First-principles data

- [Y(HO2)2(OH)(H2O)3](aq), distorted dodecahedral, singlet, ligand bound by 2 O and 2 OH, protonated at coordinated O ×2; ligand, in any protonation state: peroxide: B3LYP-D4/C-PCM with no outer waters min. Y–O bond length (ligand O) 2.237 Å, longest bond length from Y to the ligand's O 2.242 Å, bond length from Y to the ligand's OH 2.431 Å, Y–OH bond length 2.237 Å, minimum Y–O(H2O) bond distance 2.440 Å, longest Y–water bond distance 2.512 Å